Computed values

CoPt<sub>8</sub>(1 1 0) surface (No. 139)
functional: r2SCAN
surface energy σ: 1.99 J/m2

rosiaite-type calcium metaantimonate(2-1-12) surface
functional: r2SCAN+rVV10
surface energy σ: 1.33 J/m2

NaBa<sub>17</sub>Cr<sub>12</sub>S<sub>36</sub>(0 1 0) surface (No. 5)
functional: r2SCAN
surface energy σ: 0.59 J/m2

Fe<sub>4</sub>Co<sub>3</sub>(10-11) surface (No. 166)
functional: r2SCAN
surface energy σ: 2.76 J/m2